DFT results

Within WC, I4 In2 Sn1 [C2/m, #12] is found to have a volume of 43 Å³/atom.
Cu1 Pd1 Pt1 Sc1 [Pmmm, #47] was studied in DFT (PBEsol), where its density equals 11.57 g/cm³, its mean distance to the nearest neighbour equals 2.713 Å, its lattice constant a equals 3.694 Å, its lattice constant b equals 3.974 Å, its lattice constant c equals 4.010 Å and its mean distance from the Pd site to its 12 nearest neighbours equals 2.754 Å.
Ge2 Pb1 Si5 [Pmm2, #25] was studied in DFT (r2SCAN), where its lattice constant a equals 3.998 Å, its lattice constant b equals 4.002 Å, its lattice constant c equals 11.39 Å, its density equals 4.489 g/cm³, its mean distance to the nearest neighbour equals 2.428 Å and its shortest distance from Ge to its first shell of neighbours equals 2.414 Å.
TaW5Mo4 [P4/mmm] (-1.5% biaxial strain in the (001) plane) was studied in PET-OMAD-S (machine-learned potential), where its energy relative to the unstrained cell equals 10.03 meV/atom and its mean in-plane stress, positive in tension equals -6.969 GPa.